DFT results

## W2RuB2 (P4/mbm)
SevenNet-0 (machine-learned potential) results
elastic constant C44: 106.6 GPa
Poisson's ratio (Hill average): 0.413
longitudinal speed of sound in a polycrystal: 5.458 km/s
transverse speed of sound in a polycrystal: 2.105 km/s
elastic Debye temperature: 316.3 K

## Na2TaNbO6 (R3)
MACE-MPA-0 (machine-learned potential) results
elastic constant C44: 47.42 GPa
Poisson's ratio (Hill average): 0.278
longitudinal speed of sound in a polycrystal: 5.805 km/s
transverse speed of sound in a polycrystal: 3.219 km/s
elastic Debye temperature: 461.1 K

## TiTcNiAl (F$\bar{4}$3m), on the lattice of TiTcPtAl
r2SCAN meta-GGA results
elastic constant C44: 85.70 GPa
largest spin moment on one atom: 0.000 μB
Poisson's ratio (Hill average): 0.244
longitudinal speed of sound in a polycrystal: 6.263 km/s
transverse speed of sound in a polycrystal: 3.643 km/s
elastic Debye temperature: 494.6 K

## AuCu$_{2}$Ag (I$\bar{4}$m2)
EAM (force field) results
elastic constant C44: 51.00 GPa
Poisson's ratio (Hill average): 0.396

## MoNi9As2 (P4/mmm)
MACE-MPA-0 (machine-learned potential) results
elastic constant C44: 64.13 GPa
Poisson's ratio (Hill average): 0.350
longitudinal speed of sound in a polycrystal: 5.316 km/s
transverse speed of sound in a polycrystal: 2.550 km/s
elastic Debye temperature: 375.3 K

## Hf2Sn2S5Se3 (P3m1)
PET-OMat-S+D3(BJ) (machine-learned potential) results
elastic constant C44: 10.82 GPa
Poisson's ratio (Hill average): 0.257

## Sc$_{2}$PdCu$_{2}$ (I4/mmm)
PET-MAD-S 1.6 (machine-learned potential) results
elastic constant C44: 48.68 GPa
Poisson's ratio (Hill average): 0.301
longitudinal speed of sound in a polycrystal: 4.880 km/s
transverse speed of sound in a polycrystal: 2.604 km/s
elastic Debye temperature: 343.1 K

## Pb$_{4}$GeS$_{2}$Se$_{3}$ (R$\bar{3}$m)
DFT (PBEsol) results
elastic constant C44: 52.64 GPa
Poisson's ratio (Hill average): 0.255
longitudinal speed of sound in a polycrystal: 3.659 km/s
transverse speed of sound in a polycrystal: 2.097 km/s
elastic Debye temperature: 234.5 K

## In$_{3}$Ga$_{3}$Sb$_{2}$As$_{4}$ (P3m1)
PET-MAD-S 1.6 (machine-learned potential) results
elastic constant C44: 23.27 GPa
Poisson's ratio (Hill average): 0.278
Vickers hardness (empirical estimate): 4.119 GPa
longitudinal speed of sound in a polycrystal: 4.025 km/s
transverse speed of sound in a polycrystal: 2.231 km/s
elastic Debye temperature: 244.6 K

## V2Ir3Zn (P4/mmm)
PET-MAD-S 1.6 (machine-learned potential) results
elastic constant C44: 106.2 GPa
Poisson's ratio (Hill average): 0.331
longitudinal speed of sound in a polycrystal: 4.750 km/s
transverse speed of sound in a polycrystal: 2.390 km/s
elastic Debye temperature: 333.4 K

## Ti$_{5}$Fe$_{4}$Ni (P4/mmm)
SevenNet-0 (machine-learned potential) results
elastic constant C44: 14.75 GPa
Poisson's ratio (Hill average): 0.434
longitudinal speed of sound in a polycrystal: 5.840 km/s
transverse speed of sound in a polycrystal: 1.995 km/s
elastic Debye temperature: 286.5 K

## HfFe$_{4}$Pd (F$\bar{4}$3m)
r2SCAN meta-GGA results
elastic constant C44: 90.49 GPa
largest spin moment on one atom: 2.651 μB
Poisson's ratio (Hill average): 0.284
longitudinal speed of sound in a polycrystal: 5.161 km/s
transverse speed of sound in a polycrystal: 2.834 km/s
elastic Debye temperature: 393.0 K

## LiZrPdIn (P4/nmm)
MACE-MPA-0 (machine-learned potential) results
elastic constant C44: 30.67 GPa
Poisson's ratio (Hill average): 0.335
longitudinal speed of sound in a polycrystal: 3.771 km/s
transverse speed of sound in a polycrystal: 1.880 km/s
elastic Debye temperature: 236.8 K

## HoInSe$_{2}$ (R$\bar{3}$m)
PET-OMat-S (machine-learned potential) results
elastic constant C44: 22.68 GPa
Poisson's ratio (Hill average): 0.253
longitudinal speed of sound in a polycrystal: 3.270 km/s
transverse speed of sound in a polycrystal: 1.880 km/s
elastic Debye temperature: 203.1 K

## BiBr$_{3}$ (R$\bar{3}$)
MACE-MPA-0+D3(BJ) (machine-learned potential) results
elastic constant C44: 5.64 GPa
Poisson's ratio (Hill average): 0.277

## CaPdPO6 (P312)
HSE06 hybrid DFT results
elastic constant C44: 48.62 GPa
Poisson's ratio (Hill average): 0.287
longitudinal speed of sound in a polycrystal: 7.035 km/s
transverse speed of sound in a polycrystal: 3.846 km/s
elastic Debye temperature: 568.1 K

## Ga$_{5}$N$_{2}$As$_{2}$Sb (R3m)
PET-OMAD-S (machine-learned potential) results
elastic constant C44: 30.59 GPa
Poisson's ratio (Hill average): 0.331
longitudinal speed of sound in a polycrystal: 4.514 km/s
transverse speed of sound in a polycrystal: 2.268 km/s
elastic Debye temperature: 284.7 K

## ScVFe$_{2}$C (P4/mmm)
DFT (PBEsol) results
elastic constant C44: 36.78 GPa
Poisson's ratio (Hill average): 0.349
longitudinal speed of sound in a polycrystal: 7.054 km/s
transverse speed of sound in a polycrystal: 3.401 km/s
elastic Debye temperature: 504.4 K

## Rb3SbF6 (R3)
SevenNet-l3i5 (machine-learned potential) results
elastic constant C44: 10.26 GPa
Poisson's ratio (Hill average): 0.334
longitudinal speed of sound in a polycrystal: 3.227 km/s
transverse speed of sound in a polycrystal: 1.611 km/s
elastic Debye temperature: 192.0 K

## ordered Nb$_{0.75}$Ta$_{0.25}$Ti (P4/mmm)
MACE-MPA-0 (machine-learned potential) results
remark: doubtful: it relaxed to a cell whose proportions differ from the given one's by over 8%
elastic constant C44: 17.24 GPa
Poisson's ratio (Hill average): 0.428

## TiNi$_{6}$Pb (P4/mmm)
PET-OMat-S (machine-learned potential) results
elastic constant C44: 80.96 GPa
Poisson's ratio (Hill average): 0.314
longitudinal speed of sound in a polycrystal: 5.065 km/s
transverse speed of sound in a polycrystal: 2.638 km/s
elastic Debye temperature: 376.6 K

## NaIn3As2S2 (P-4m2)
BEEF-vdW results
remark: doubtful: the result may have an error that comes from the set-up or the analysis
elastic constant C44: 19.67 GPa

## NiAs-type CrS (P63/mmc), on the lattice of TiS
SevenNet-0 (machine-learned potential) results
elastic constant C44: 11.60 GPa
Poisson's ratio (Hill average): -0.167
longitudinal speed of sound in a polycrystal: 2.450 km/s
transverse speed of sound in a polycrystal: 1.852 km/s
elastic Debye temperature: 240.2 K

## MnCo$_{2}$Al$_{3}$ (P4/mmm)
SevenNet-l3i5 (machine-learned potential) results
elastic constant C44: 117.8 GPa
Poisson's ratio (Hill average): 0.317
longitudinal speed of sound in a polycrystal: 7.055 km/s
transverse speed of sound in a polycrystal: 3.655 km/s
elastic Debye temperature: 527.9 K